{"compound": "Bi3AsTe6", "space_group": "R3m", "method": "perturbation theory (r²SCAN)", "ε∞ used in AMSET": 29.5}